compound  symmetry  theory  minimum direct energy gap less the fundamental gap with the dielectric-dependent hybrid DD-r²SCANH [eV]
Li2ZnSiO4  Pmn21  DD-r²SCANH with spin-orbit coupling  0.04
Ca3O4Sr  C2/m  DD-r²SCANH with spin-orbit coupling  0.30
B2 CsH  -  DD-r²SCANH with spin-orbit coupling  0.00
CaN7Si4Y  P6_3  DD-r²SCANH with spin-orbit coupling  0.35
CaO8Si3Zn  P-1  DD-r²SCANH with spin-orbit coupling  0.00